First-principles data

PBEsol on HSE06 geometries run on diamond cubic silicon, Nb in an interstitial position, charge +1, spin 1, about C3v symmetry, nucleus: Si with 4 Si at 2.33 to 2.36 Å, 4.82 Å from the atom with the most spin, mean of 3 alike (remark: sensitive to the k-mesh) finished: N↑ − N↓ in the atom's Voronoi cell = 0.024 electrons